{"compound": "Ta(110) with Ag in a quarter of its top layer", "method": "r2SCAN+rVV10", "remark": "the added element's arrangement is assumed", "d-band centroid of outermost-layer Ag measured from the Fermi level [eV]": -4.89, "d-band centroid of outermost-layer Ta measured from the Fermi level [eV]": 1.05}
{"compound": "copper (111) surface with a quarter of its top-layer atoms replaced by silver", "method": "r2SCAN+rVV10", "remark": "the added element's arrangement is assumed", "d-band centroid of outermost-layer Ag measured from the Fermi level [eV]": -4.68, "d-band centroid of outermost-layer Cu measured from the Fermi level [eV]": -2.69}